Simulation summary

crystal & space group & method & density of states within about 0.2 eV of the Fermi energy [states/eV per atom] \\
\hline
AuPd4In & P3m1 & OFR2 & 0.997 \\